First-principles data

With LDA, we obtain for a (0001)-oriented surface of hcp Co (14.1 Å thick) a DOS within ~0.2 eV of E$_F$ of 0.949 states/eV per atom, a spin polarisation near the Fermi level of -62.72 % and a largest atomic spin magnetic moment of 1.655 Bohr magnetons.
With PBE+D3(BJ), we obtain for InSe (R3m) a volume of 29 A^3/atom.